Computed values

Within DFT-r2SCAN, RuZr9 in P4/m, tetragonal is found to have a net spin moment of 0.00 Bohr magnetons per atom.

MoNO in P21/m, monoclinic was studied in DFT-r2SCAN, where its computed band gap Eg equals 0.00 eV.

Within r²SCAN+U, Fe2O5Pt in C2/c, monoclinic is found to have an average volume per atom of 10.7 A^3/atom.

Within DFT-r2SCAN, chalcopyrite MgSiP2 in I-42d is found to have a net spin moment of 0.00 Bohr magnetons per atom.

chalcopyrite BeN2Si (carriers: holes) was studied in a model fitted to full electron-phonon transport (PBEsol, on bands fitted to HSE06's, with spin-orbit coupling), where its maximum p-type power factor (direction-averaged, from a model fitted to full matrix elements) equals 100 μW/(cm K²).

Within DFT-HSE06, Be2O3Zn in Imm2, orthorhombic (temperature: 300) is found to have a lattice thermal conductivity along the c axis at room temperature (BTE, HSE06) of 36.41 W/m·K.

Within r²SCAN, for one domain at 0 K, Ba2TiO4 in Fmm2 is found to have an unsigned longitudinal piezoelectric modulus d in the c direction of 27.9 pC/N.

Within phonons alone in PBEsol, at 300 K, β-brass (CuZn) in Pm-3m, cubic is found to have an electronic mean free path ℓ at room temperature of 17.0 nm.

Within r²SCAN+rVV10, TcGa2Sn in P21/c is found to have a shear elastic modulus of 65 GPa and a Young's modulus (Y) of 165 GPa.

Within r²SCAN+rVV10, 3C-CSi in F-43m, cubic (temperature: 300, grain: 20) is found to have a κph ∥ c (300 K, BTE, r2SCAN) of 501.03 W/m·K. In experiments on it, the thermal conductivity is 490 W/(m K) (β (3C), single crystal, 300 K).

OSc2 in Fd-3m, cubic was studied in DFT-r2SCAN, where its electrical resistivity of a square nanowire 8 nm wide at room temperature (r2SCAN) equals 96.3 uOhm cm.

C4Lu3Ni in Immm, orthorhombic (spin-orbit: if heavy) was studied in Ziman's formula (on r²SCAN's electron-phonon coupling, with PBEsol's spin-orbit correction), where its relative increase in electron-phonon resistivity with temperature at room temperature in r²SCAN (spin-orbit correction included, if any) equals 0.452 % per K.

Cs2FeO4 in Pnma, orthorhombic was studied in r²SCANh, where its computed band gap Eg equals 3.11 eV.

Within DFT-r2SCAN, Cu2LiS4Ta in P-42m, tetragonal is found to have a bulk modulus of 26 GPa.

Within r²SCAN with the gap of HSE06, with independent particles, Cu2Pb4S2Se3 in P-3m1, trigonal is found to have a k (film, λ = 365 nm) of 2.36 and a refractive index n of the film at 365 nm of 3.75.

Au2TlSb in P-6m2 was studied in DFT-r2SCAN, where its net spin moment equals 0.00 Bohr magnetons per atom.

Ag3NOF8 in P4/n was studied in r²SCAN+rVV10, where its shear elastic modulus equals 14 GPa and its Young's modulus (Y) equals 37 GPa.

InMoO2 in R-3m, rhombohedral was studied in r²SCAN+U, where its ΔEf equals -1.56 eV per atom.

Within r²SCAN+rVV10, the (11-20) surface of RaZrSe3 in P63/mmc is found to have a surface formation energy of 0.49 J m-2.

Within HSEsol, CsCuSe4TiZn in Ama2, orthorhombic is found to have an ε_inf of 4.89, a lowest optical phonon frequency at Γ of 37 cm-1 and a highest zone-centre vibrational frequency including the LO shift of 399 cm-1.

Within DFT-r2SCAN, AsHfSi in P4/nmm, tetragonal is found to have a r2SCAN electron-phonon resistivity at room temperature in the lowest-resistivity direction of 13.33 uOhm cm, a ρ_max/ρ_min over crystal directions in r2SCAN of 5.03, a phonon-limited resistivity at 77 K from the Ziman formula (r2SCAN) of 2.45 uOhm cm, a phonon-limited (1/ρ)(dρ/dT) at room temperature from r2SCAN of 0.376 % per K, a Drude scattering time τ at room temperature of 10.0 fs and a plasma energy ħω_p (r2SCAN) of 5.20 eV.

Ba4GaN4Zn in P-1, triclinic was studied in optB86b-vdW, where its net spin moment equals 0.00 Bohr magnetons per atom.

Within Boltzmann equation in r²SCAN, ScSe2Te2Y in P21/c, monoclinic (temperature: 300) is found to have an orientation-averaged phonon thermal conductivity at room temperature from r²SCAN Boltzmann transport calculations of 1.03 W/m·K, a 300 K lattice thermal conductivity (LTC) in the lowest-κ direction from r2SCAN Boltzmann transport calculations of 0.71 W/m·K, a ratio of maximum to minimum directional lattice thermal conductivity at room temperature from the Boltzmann transport equation with the r2SCAN functional of 1.88, a r2SCAN BTE mode-averaged phonon linewidth normalized by frequency at room temperature of 3.22 % and a relative coherence contribution to the lattice thermal conductivity at room temperature (BTE, r2SCAN) of 19.18 %.

VW3 in Fm-3m, cubic was studied in DFT-r2SCAN, where its shear elastic modulus equals 125 GPa and its Young's modulus (Y) equals 327 GPa.